First-principles data

Formula, Symmetry, Theory, DOS within ~0.2 eV of E_F [states/eV per atom]
Ag2Te2Se, C2/m, TASK, 0.479
LaZn2In, Pmma, HSE06, 0.314